| compound | space group | theory | result |
|---|---|---|---|
| monoclinic Na4MgTeO6 | #5 | r²SCAN | electron effective mass m* along a direction tilted 9° from the reciprocal axis a* 0.44 m_0; electron m* (∥ b) 0.45 m_0; electron effective mass in a direction tilted 9 degrees from the c axis 0.49 m_0 |
| monoclinic RbIF4 | #15 | r²SCAN | electron effective mass m* along a direction tilted 8° from the reciprocal axis a* 1.4 m_0; electron effective mass in a direction tilted 8 degrees from the c axis 3.3 m_0; electron m* (∥ b) 4.5 m_0 |
| Ba3SrP2N6 | P-3m1 | r²SCAN | electron mass m* in the basal (ab) plane 0.75 m_0; me* along c 0.25 m_0 |
| monoclinic KBr2Cl | #8 | r²SCAN+rVV10 | me* (14° from [101]) 0.40 m_0; electron m* (∥ b) 3.5 m_0; me* (16° from [10−1]) 12 m_0 |